Calculated properties

monoclinic HfO2 (P2_1/c), (C_O–Lu_Hf) defect complex, charge +2, spin 1/2, on the O site with 3 Hf at a mean 2.08 Å, about C1 symmetry, nucleus: Hf with 6 O at 2.03 to 2.28 Å and 1 C at 2.50 Å, 2.5 Å from the atom with the most spin
functional: HSE
remark: the isotropic part lacks core polarization
principal ¹⁷⁷Hf hyperfine value (smallest in size): 56.9 MHz
principal ¹⁷⁷Hf hyperfine value (middle in size): 57.0 MHz
principal ¹⁷⁷Hf hyperfine value (largest in size): 76.7 MHz